With r2SCAN, we obtain for tetragonal lithium europium palladium silicide (LiEu2Pd4Si3) (P-4m2, tetragonal) a mean net atomic charge of Li from Bader analysis of 0.85 e, a mean net atomic charge of Eu from Bader analysis of 1.40 e, a mean net atomic charge of Pd from Bader analysis of -1.01 e and a mean net atomic charge of Si from Bader analysis of 0.13 e.

With r2SCAN, we obtain for VRh6Al (P4/mmm) a mean net atomic charge of V from Bader analysis of 1.31 e, a mean net atomic charge of Rh from Bader analysis of -0.55 e and a mean net atomic charge of Al from Bader analysis of 2.01 e.

With r2SCAN, we obtain for trigonal ZrTi3Sb2As2 (P3m1, trigonal) a mean net atomic charge of Zr from Bader analysis of 1.53 e, a mean net atomic charge of Ti from Bader analysis of 1.38 e, a mean net atomic charge of Sb from Bader analysis of -1.17 e and a mean net atomic charge of As from Bader analysis of -1.66 e.

With r2SCAN, we obtain for As (Pm-3m) a mean net atomic charge of As from Bader analysis of 0.00 e.

Calculations on hexagonal vanadium gold carbide (V3AuC2) (P63/mmc, hexagonal) with r2SCAN yield a mean net atomic charge of V from Bader analysis of 1.42 e, a mean net atomic charge of Au from Bader analysis of -0.81 e and a mean net atomic charge of C from Bader analysis of -1.73 e.

With r2SCAN, we obtain for orthorhombic Fe-Ni-Pd compound Fe2NiPd6 (Fmmm, orthorhombic) a mean net atomic charge of Fe from Bader analysis of 0.81 e, a mean net atomic charge of Ni from Bader analysis of 0.16 e and a mean net atomic charge of Pd from Bader analysis of -0.30 e.

Calculations on monoclinic RuSbS (P21/c, monoclinic) with r2SCAN yield a mean net atomic charge of Ru from Bader analysis of 0.11 e, a mean net atomic charge of Sb from Bader analysis of 0.52 e and a mean net atomic charge of S from Bader analysis of -0.62 e.

With r2SCAN, we obtain for hexagonal HfTiCAs (P63mc, hexagonal) a mean net atomic charge of Hf from Bader analysis of 1.83 e, a mean net atomic charge of Ti from Bader analysis of 1.61 e, a mean net atomic charge of C from Bader analysis of -2.11 e and a mean net atomic charge of As from Bader analysis of -1.34 e.

Calculations on orthorhombic Ti-Mo-Ir compound Ti3Mo2Ir (Cmmm, orthorhombic) with r2SCAN yield a mean net atomic charge of Ti from Bader analysis of 1.25 e, a mean net atomic charge of Mo from Bader analysis of -0.90 e and a mean net atomic charge of Ir from Bader analysis of -1.95 e.

With r2SCAN, we obtain for tetragonal niobium zinc germanide (Nb4ZnGe) (P4/mcc, tetragonal) a mean net atomic charge of Nb from Bader analysis of 0.58 e, a mean net atomic charge of Zn from Bader analysis of -1.06 e and a mean net atomic charge of Ge from Bader analysis of -1.25 e.

With r2SCAN, we obtain for trigonal nickel silicide (Ni25Si9) (P-3, trigonal) a mean net atomic charge of Ni from Bader analysis of -0.20 e and a mean net atomic charge of Si from Bader analysis of 0.55 e.

With r2SCAN, we obtain for tetragonal V-W-Pt compound VWPt14 (P4/mmm, tetragonal) a mean net atomic charge of V from Bader analysis of 1.44 e, a mean net atomic charge of W from Bader analysis of 1.48 e and a mean net atomic charge of Pt from Bader analysis of -0.21 e.

Calculations on Au5GaSn (P4/mmm) with r2SCAN yield a mean net atomic charge of Au from Bader analysis of -0.31 e, a mean net atomic charge of Ga from Bader analysis of 0.81 e and a mean net atomic charge of Sn from Bader analysis of 0.76 e.

Calculations on Sc4Pt2CuZn (R-3m) with r2SCAN yield a mean net atomic charge of Sc from Bader analysis of 1.60 e, a mean net atomic charge of Pt from Bader analysis of -2.32 e, a mean net atomic charge of Cu from Bader analysis of -0.99 e and a mean net atomic charge of Zn from Bader analysis of -0.77 e.

With r2SCAN, we obtain for CaMgPtSn (Cmc21) a mean net atomic charge of Ca from Bader analysis of 1.38 e, a mean net atomic charge of Mg from Bader analysis of 1.49 e, a mean net atomic charge of Pt from Bader analysis of -2.22 e and a mean net atomic charge of Sn from Bader analysis of -0.64 e.

Calculations on LaAgIn6 (P4/mmm) with r2SCAN yield a mean net atomic charge of La from Bader analysis of 1.46 e, a mean net atomic charge of Ag from Bader analysis of -0.53 e and a mean net atomic charge of In from Bader analysis of -0.16 e.